gaseous SbH(NEtMe)2, name: bis(ethylmethylamido)hydridoantimony
functional: ωB97M-V//ωB97X-D3(BJ)
remark: the ion is at best metastable
proportion of Sb 5p character in the extra electron's orbital in the optimised anion structure: 64 %
proportion of N 2p character in the extra electron's orbital in the optimised anion structure: 25 %
proportion of H 1s character in the extra electron's orbital in the optimised anion structure: 5 %
root-mean-square orbital radius r_rms of the excess electron (relaxed anion): 2.3 Å